Computed values

1. In2O6SnZn (R3), [0001] axis strained by +2.4%, remaining dimensions unchanged: PBEsol+D3 strain energy 4.736 meV per atom, applied uniaxial stress (σ > 0 for tension) 4.688 GPa
2. trirutile-type Bi2MgO6, (001) plane strained biaxially by +1%, remaining dimensions unchanged: r2SCAN+SOC strain energy 2.246 meV per atom, average in-plane stress (tensile positive) 2.760 GPa
3. cubic calcium metasilicate perovskite, +4.5% (110) biaxial strain: rigid-ion Morse (force field) strain energy 56.27 meV per atom, average in-plane stress (tensile positive) 19.29 GPa
4. CdS2Zn (R3m), -2.4% uniaxial deformation along [0001]: Stillinger-Weber (force field) strain energy 4.755 meV per atom, applied uniaxial stress (σ > 0 for tension) -2.924 GPa
5. Ga5P2As2Sb (R3m), +0.5% biaxial strain in the (10-10) plane: DFT-r2SCAN strain energy 0.581 meV per atom, average in-plane stress (tensile positive) 0.792 GPa
6. Li2InGaSe4 (I-4), +3% uniaxial strain along [001]: r2SCAN+D3(BJ) strain energy 1.864 meV per atom, applied uniaxial stress (σ > 0 for tension) 0.869 GPa
7. Co4FeMn (P6/mmm), +2.4% uniaxial deformation along [0001]: MEAM (force field) strain energy 5.214 meV per atom, applied uniaxial stress (σ > 0 for tension) 5.956 GPa
8. CsCl-type rhodium aluminide, (110) plane strained biaxially by -3%, remaining dimensions unchanged: CHGNet 0.3.0 (machine-learned potential) strain energy 31.93 meV per atom, average in-plane stress (tensile positive) -14.38 GPa
9. Au2Pt3Rh3Zn4 (I4/mmm), -2.4% uniaxial deformation along [001]: SevenNet-0 (machine-learned potential) strain energy 0.585 meV per atom, applied uniaxial stress (σ > 0 for tension) -0.530 GPa
10. chalcopyrite zinc germanium phosphide (I-42d), +1% (110) biaxial strain: DFT (LDA) strain energy 2.299 meV per atom, average in-plane stress (tensile positive) 1.889 GPa
11. GeSc3Se2 (Immm), +3% uniaxial deformation along [100]: MACE-MPA-0 (machine-learned potential) strain energy 5.787 meV per atom, applied uniaxial stress (σ > 0 for tension) 2.960 GPa
12. AsGa2In3P4 (Imm2), -0.5% (001) biaxial strain: r2SCAN+rVV10 strain energy 0.401 meV per atom, average in-plane stress (tensile positive) -0.545 GPa